DFT results

Crystal; Space group; System; Method; Remark; Result; experimental value
TiZrSi2O8; P321; P321 ordering, 0% unlike pairs; DFT (PBE); -; E_form -2.94 eV atom⁻¹; -
Ni3IrSi4; R3; -; MACE-MPA-0 (machine-learned potential); -; "GH 61.83 GPa; VRH-averaged elastic modulus E 167.8 GPa; C11 271.6 GPa; C12 151.8 GPa; C13 154.8 GPa; C33 291.7 GPa"; -
SnZnO2; P21/m; -; PBEsol+D3(BJ); -; E_form -1.29 eV atom⁻¹; -
Si3C2; Imm2; at 20 gigapascals; DFT (PBE); -; "a-axis lattice constant 2.730 angstrom; length of lattice vector b 2.750 angstrom; lattice constant c 28.49 angstrom; theoretical density 3.362 g/cm³; mean NN distance 1.910 angstrom; minimum distance from Si to its nearest neighbors 1.780 angstrom"; -
ordered AlP0.5Sb0.5; P3m1; -; DFT (PBEsol); -; cell volume per atom 24.5 Å^3/atom; -
ordered In0.5Ga0.5N; F-43m; -; GFN1-xTB (tight binding); -; total energy with respect to the R3m-ordered phase 2.515 meV per atom; -
Pb2NiLi6; P-62m; -; MACE-MPA-0 (machine-learned potential); -; "C44 7.80 GPa; Poisson's ratio (Voigt–Reuss–Hill average) 0.296; longitudinal wave velocity of the polycrystalline aggregate 2.983 km s⁻¹; transverse acoustic velocity vT in polycrystalline form 1.606 km s⁻¹; Debye temperature derived from elastic moduli 201.0 K"; -
SnPbSTe; Pmm2; -; DFT (PBEsol); -; "a-axis lattice constant 4.310 angstrom; length of lattice vector b 6.135 angstrom; lattice constant c 4.408 angstrom; theoretical density 6.916 g/cm³; mean NN distance 2.926 angstrom"; -
Sn5SiGe6; P31m; +2% (0001) biaxial strain; GFN1-xTB (tight binding); -; cell volume per atom 27.9 Å^3/atom; -
NbTiHf2N4; Pmmm; -2% (100) biaxial strain; RPBE; -; density of electronic states g(E) within roughly 0.2 eV on either side of the Fermi level 0.368 states/eV per atom; -
Ga2NP; P3m1; -; DFT (PBEsol); -; cell volume per atom 15.5 Å^3/atom; -
Ag2CoAl; P3m1; -; DFT (PBE); -; "density of electronic states g(E) within roughly 0.2 eV on either side of the Fermi level 0.629 states/eV per atom; average band velocity magnitude at EF 3.976 10⁵ m/s; spin polarisation of the electronic states near the Fermi level -37.31 %"; -
Ni2In3; P-3m1; -1% biaxial strain in the (0001) plane; r2SCAN+rVV10; -; calculated bandgap 0.00 eV; -
Ga4Ni5Ge; Cmcm; -; DFT (PBE); -; cell volume per atom 13.2 Å^3/atom; -
HgRb2F4; I4/mmm; at 2 gigapascals; r2SCAN meta-GGA; -; directional harmonic mean hole mass ⟨1/mh*⟩⁻¹ 0.814 m0; -
Hf3Nb2N5; R-3m; -; rev-vdW-DF2; doubtful: it includes the strain energy of another functional's geometry; E_form -1.74 eV atom⁻¹; -
GeZrTi2O8; P-4m2; -; MACE-MPA-0 (machine-learned potential); -; E_form -2.73 eV atom⁻¹; -
TaNb3N4; Pmm2; -; DFT (PBEsol); -; "a-axis lattice constant 2.932 angstrom; length of lattice vector b 5.721 angstrom; lattice constant c 5.078 angstrom; theoretical density 10.05 g/cm³; mean NN distance 2.211 angstrom"; -
NbZr3C4; Pm-3m; -; rev-vdW-DF2; -; cell volume per atom 12.4 Å^3/atom; -
NbTaC; P3m1; -; PET-OMAD-S (machine-learned potential); -; cell volume per atom 13.7 Å^3/atom; -
MgSiN2; P3m1; -; PET-OMat-S (machine-learned potential); -; E_form -0.88 eV atom⁻¹; -
GeO2; Cc; -0.75% (001) biaxial strain; DFT (PBE); -; "a-axis lattice constant 5.159 angstrom; length of lattice vector b 8.965 angstrom; lattice constant c 8.670 angstrom; theoretical density 3.467 g/cm³; mean NN distance 1.760 angstrom; minimum distance from Ge to its nearest neighbors 1.755 angstrom"; unstrained GeO2 (amorphous): density = 3.63 g/cm³ (290 K)
VCs2Cl3Br3; R3m; at 3 gigapascals; MACE-MPA-0 (machine-learned potential); -; cell volume per atom 28.6 Å^3/atom; -
4H-Cu; P63/mmc; +1.5% uniaxial strain along [11-20]; DFT (PBEsol); -; lowest optical phonon frequency at Γ (imaginary shown as negative) 80.44 1/cm; -